Simulation summary

Ba3Pu4O12 (Im-3); DFT (r2SCAN); density of states effective mass for electrons: 25 m₀; effective conduction band density of states (300 K): 3.1e+21 cm^-3; energy offset of the next same-spin conduction band: 0.30 eV; hole mass: 27 m₀; density-of-states mass m_d* for holes: 16 m₀; effective density of states for holes at T = 300 K: 1.6e+21 cm^-3
rhombohedral PbGe2I6 (R-3m); r2SCAN+rVV10; density of states effective mass for electrons: 0.56 m₀; effective conduction band density of states (300 K): 1e+19 cm^-3; ΔE to next CB: 0.09 eV; hole mass: 2.1 m₀; density-of-states mass m_d* for holes: 3.1 m₀; effective density of states for holes at T = 300 K: 1.3e+20 cm^-3
monoclinic BaMo2O12P2 (P2_1/c); DFT (r2SCAN); density of states effective mass for electrons: 14 m₀; effective conduction band density of states (300 K): 1.2e+21 cm^-3; ΔE to next CB: 0.00 eV; hole mass: 9.6 m₀; density-of-states mass m_d* for holes: 14 m₀; effective density of states for holes at T = 300 K: 1.3e+21 cm^-3
tetragonal AlMnCoO4 (P4_122); r2SCAN+U; density of states effective mass for electrons: 1.7 m₀; effective conduction band density of states (300 K): 5.6e+19 cm^-3; energy offset of the next same-spin conduction band: 0.00 eV; E_CBM(opposite spin) − E_CBM: 2.06 eV; hole mass: 3.4 m₀; density-of-states mass m_d* for holes: 2.4 m₀
monoclinic RhNaCl4 (C2/c); r2SCAN+rVV10; density of states effective mass for electrons: 10 m₀; effective conduction band density of states (300 K): 7.9e+20 cm^-3; ΔE to next CB: 0.00 eV; hole mass: 5.7 m₀; density-of-states mass m_d* for holes: 9.1 m₀; effective density of states for holes at T = 300 K: 6.9e+20 cm^-3
monoclinic ScMnSe3 (C2/m); DFT (r2SCAN); density of states effective mass for electrons: 1.3 m₀; effective conduction band density of states (300 K): 3.9e+19 cm^-3; energy offset of the next same-spin conduction band: 1.27 eV; hole mass: 0.58 m₀; density-of-states mass m_d* for holes: 0.56 m₀; effective density of states for holes at T = 300 K: 1.1e+19 cm^-3
orthorhombic GaK3Sb2 (Ibam); r2SCAN+rVV10; density of states effective mass for electrons: 0.99 m₀; effective conduction band density of states (300 K): 2.5e+19 cm^-3; ΔE to next CB: 0.58 eV; hole mass: 1.7 m₀; density-of-states mass m_d* for holes: 3.6 m₀; effective density of states for holes at T = 300 K: 1.7e+20 cm^-3
monoclinic Ag2BaSiTe2S2 (C2); r2SCAN+rVV10; density of states effective mass for electrons: 0.49 m₀; effective conduction band density of states (300 K): 8.6e+18 cm^-3; ΔE to next CB: 1.61 eV; hole mass: 0.48 m₀; density-of-states mass m_d* for holes: 0.52 m₀; effective density of states for holes at T = 300 K: 9.5e+18 cm^-3
monoclinic PtCaF5 (C2/c); DFT (r2SCAN); density of states effective mass for electrons: 6.2 m₀; effective conduction band density of states (300 K): 3.9e+20 cm^-3; energy offset of the next same-spin conduction band: 0.19 eV; hole mass: 1.3 m₀; density-of-states mass m_d* for holes: 6.0 m₀; effective density of states for holes at T = 300 K: 3.7e+20 cm^-3
YBiCu2O2S2 (P4mm); DFT (r2SCAN); density of states effective mass for electrons: 0.32 m₀; effective conduction band density of states (300 K): 4.6e+18 cm^-3; ΔE to next CB: 1.16 eV; hole mass: 2.4 m₀; density-of-states mass m_d* for holes: 5.5 m₀; effective density of states for holes at T = 300 K: 3.3e+20 cm^-3
SrMn2Sb2 (P-3m1); r2SCAN+rVV10; density of states effective mass for electrons: 2.1 m₀; effective conduction band density of states (300 K): 7.8e+19 cm^-3; energy offset of the next same-spin conduction band: 0.77 eV; hole mass: 0.42 m₀; density-of-states mass m_d* for holes: 0.83 m₀; effective density of states for holes at T = 300 K: 1.9e+19 cm^-3
cubic TcTlCs2Cl6 (Fm-3m); r2SCAN+rVV10; density of states effective mass for electrons: 10 m₀; effective conduction band density of states (300 K): 8.4e+20 cm^-3; energy offset of the next same-spin conduction band: 0.00 eV; hole mass: 15 m₀; density-of-states mass m_d* for holes: 12 m₀; effective density of states for holes at T = 300 K: 1e+21 cm^-3
orthorhombic CdCeCsSe3 (Cmcm); r2SCAN+rVV10; density of states effective mass for electrons: 23 m₀; effective conduction band density of states (300 K): 2.8e+21 cm^-3; energy offset of the next same-spin conduction band: 0.00 eV; density-of-states mass m_d* for holes: 30 m₀; effective density of states for holes at T = 300 K: 4.1e+21 cm^-3; energy offset ΔE to the next same-spin valence band: 0.00 eV
trigonal KCdAu3C6N6 (P312); DFT (r2SCAN); density of states effective mass for electrons: 0.53 m₀; effective conduction band density of states (300 K): 9.8e+18 cm^-3; ΔE to next CB: 1.12 eV; hole mass: 1.5 m₀; density-of-states mass m_d* for holes: 2.9 m₀; effective density of states for holes at T = 300 K: 1.2e+20 cm^-3
monoclinic NaYN4H8 (Cc); DFT (r2SCAN); density of states effective mass for electrons: 0.47 m₀; effective conduction band density of states (300 K): 8e+18 cm^-3; ΔE to next CB: 1.25 eV; hole mass: 7.2 m₀; density-of-states mass m_d* for holes: 8.5 m₀; effective density of states for holes at T = 300 K: 6.2e+20 cm^-3
C11H11NO6 (P-1); r2SCAN+rVV10; density of states effective mass for electrons: 12 m₀; effective conduction band density of states (300 K): 1.1e+21 cm^-3; ΔE to next CB: 0.01 eV; hole mass: 3.6 m₀; density-of-states mass m_d* for holes: 9.0 m₀; effective density of states for holes at T = 300 K: 6.7e+20 cm^-3
(C12H14N2)Br2 (P-1); r2SCAN+rVV10; density of states effective mass for electrons: 4.9 m₀; effective conduction band density of states (300 K): 2.7e+20 cm^-3; ΔE to next CB: 0.25 eV; hole mass: 5.9 m₀; density-of-states mass m_d* for holes: 13 m₀; effective density of states for holes at T = 300 K: 1.1e+21 cm^-3
Ca3Cu2O4F2 (I4/mmm); DFT (r2SCAN); density of states effective mass for electrons: 3.6 m₀; effective conduction band density of states (300 K): 1.7e+20 cm^-3; energy offset of the next same-spin conduction band: 0.00 eV; hole mass: 0.50 m₀; density-of-states mass m_d* for holes: 3.5 m₀; effective density of states for holes at T = 300 K: 1.6e+20 cm^-3
tetragonal CoBeI4 (I-4); r2SCAN+U+rVV10; density of states effective mass for electrons: 8.4 m₀; effective conduction band density of states (300 K): 6.1e+20 cm^-3; energy offset of the next same-spin conduction band: 0.02 eV; hole mass: 2.6 m₀; density-of-states mass m_d* for holes: 4.1 m₀; effective density of states for holes at T = 300 K: 2.1e+20 cm^-3
tetragonal HfFr4Te4 (I-42m); r2SCAN+rVV10; density of states effective mass for electrons: 0.97 m₀; effective conduction band density of states (300 K): 2.4e+19 cm^-3; ΔE to next CB: 0.19 eV; hole mass: 2.5 m₀; density-of-states mass m_d* for holes: 3.9 m₀; effective density of states for holes at T = 300 K: 1.9e+20 cm^-3
lukechangite Na3Ce2C4O12F; r2SCAN+U; density of states effective mass for electrons: 14 m₀; effective conduction band density of states (300 K): 1.3e+21 cm^-3; energy offset of the next same-spin conduction band: 0.00 eV; E_CBM(opposite spin) − E_CBM: 0.89 eV; density-of-states mass m_d* for holes: 27 m₀; effective density of states for holes at T = 300 K: 3.6e+21 cm^-3
triclinic AlGa3O6 (P-1); DFT (r2SCAN); density of states effective mass for electrons: 0.31 m₀; effective conduction band density of states (300 K): 4.2e+18 cm^-3; ΔE to next CB: 2.80 eV; hole mass: 3.9 m₀; density-of-states mass m_d* for holes: 6.5 m₀; effective density of states for holes at T = 300 K: 4.2e+20 cm^-3
Mg2CoO4 (Fd-3m); r2SCAN+U; density of states effective mass for electrons: 8.1 m₀; effective conduction band density of states (300 K): 5.7e+20 cm^-3; energy offset of the next same-spin conduction band: 0.00 eV; hole mass: 2.3 m₀; density-of-states mass m_d* for holes: 3.6 m₀; effective density of states for holes at T = 300 K: 1.7e+20 cm^-3
orthorhombic HfKF5 (Immm); DFT (r2SCAN); density of states effective mass for electrons: 10 m₀; effective conduction band density of states (300 K): 8.4e+20 cm^-3; ΔE to next CB: 0.16 eV; hole mass: 28 m₀; density-of-states mass m_d* for holes: 18 m₀; effective density of states for holes at T = 300 K: 1.9e+21 cm^-3